transition-state theory on rev-vdW-DF2//r2SCAN+rVV10 predicts that the reaction O-InMe2* + glycol → O-InMe(OCH2CH2OH)* + CH4 (co-reactant's ligand exchange; following O-H* + InMe3 → O-InMe2* + CH4; the grafted In is bonded to one O and one OH of the surface) on hydroxylated α-cristobalite SiO2(101) (single silanols, 4.9 OH/nm²) (1.63 nm² surface cell) (remark: r2SCAN+rVV10 missed its lab check on barriers) has a log_10 k(100 °C) for barrier crossing by the adsorbed reactant (k in s⁻¹) of -2.0, a log_10 k(200 °C) for barrier crossing by the adsorbed reactant (k in s⁻¹) of 1.0, a log_10 k(300 °C) for barrier crossing by the adsorbed reactant (k in s⁻¹) of 2.9 and a log_10 k(400 °C) for barrier crossing by the adsorbed reactant (k in s⁻¹) of 4.3.

rev-vdW-DF2 gives the breakup of surface-bound HCOOH into adsorbed HCO and OH fragments on the (111) face of iridium already carrying 7.8 CO per square nanometer (1.03 nm² surface supercell) (remark: this method missed its lab check on clean surfaces' barriers; the layer rearranges into a higher form than its reference, and a lower one may exist) a forward barrier E_a,fwd, referenced to the adsorbed reactant of 0.66 eV, a reverse barrier height, E_b,rev, from products at infinite separation on the surface of 0.20 eV and a change in apparent activation energy relative to the clean surface, both measured from the gas phase of 0.51 eV.

HSE06 on r2SCAN geometries predicts that a Zn atom (bonded to 3 O and 1 H; to 4 O without the defect; 1.65 Å from the defect) at an O vacancy holding two H (charge +2; as one H on metal and a hydroxyl; the missing O was bonded to 2 Ga and 1 Zn; nearest metals Zn at 1.7 Å, Ga at 1.8 Å, Ga at 3.1 Å, Ga at 3.3 Å and Ga at 3.3 Å) in a-GaZnO (Ga:Zn = 2:1) (remark: such values missed their lab check; a learned potential made the glass; includes a lasting rearrangement of the glass; the sign means little, as η is near 1) has an electric quadrupole interaction constant C_Q(⁶⁷Zn) of 12.1 MHz.

DD-PBE0 on HSE06 geometries predicts that the (Al_{C} + C_{i}) complex in cubic diamond (carbon) (charge 0, spin 1/2, about C1 symmetry, nucleus: C with 4 C at 1.42 to 1.57 Å and 1 Al at 2.24 Å, 2.2 Å from the atom with the most spin) has an isotropic HFCC for ¹³C of 56.4 MHz, a dipolar ¹³C hyperfine coupling constant T (A∥ = a_iso + 2T) of 4.63 MHz and a spin-up minus spin-down electron count in the atom's Voronoi cell of 0.034 electrons.

r2SCAN predicts that the (C_{O} + Lu_{Hf}) complex in monoclinic hafnia (lowest-energy structure taken separately for each charge) (remark: not checked against measurements) has a relaxation volume in charge state +3 with the Fermi level at the valence band maximum of 8.3 Å3, a relaxation volume in charge state +3 with the Fermi level at the conduction band minimum of 10.9 Å3, a formation energy shift per percent of tensile biaxial (001) strain, q = +3, at E_F = E_V of -157 meV/% and a ∂E_form/∂ε for [100] uniaxial loading with free lateral relaxation, tensile strain positive, charge +3, Fermi energy at the VBM of 13 meV/%.

PBE0-D3(BJ)//ωB97X-D3(BJ) gives the gas-phase dissociative ionization e⁻ + Zr(NH2)3(NMe2) → Zr(NH2)3 + NMe2⁺ (rearranged) + 2 e⁻ (remark: not checked against measurements) a thermochemical threshold at 0 K of 9.47 eV.

HSE06 gives Re_{Si} in ZrSiO4 (zirconium orthosilicate) [No. 141] a zero-phonon line energy E_ZPL for capture of a hole by the defect with charge 0 of 3.73 eV, a d_FC (hole capture, initial charge state 0) of 1.15 eV, a mean energy of the phonons coupled to hole capture by a centre of charge 0 of 85 meV, a lower bound on the Huang–Rhys factor S for hole capture in charge state 0 of 13.6, a classical hole capture barrier from the configuration coordinate diagram (initial charge 0) of 1.45 eV and a PL peak position for radiative hole capture by the 0 charge state of 2.58 eV.

RPBE at r2SCAN's lattice gives Fe on Ga's site next to interstitial Be in wurtzite GaN [P63mc] (charge 0, Cs symmetry, local vibrational mode: the highest of 4 found about its light atoms) a harmonic wavenumber ν̃ of 979 cm⁻¹.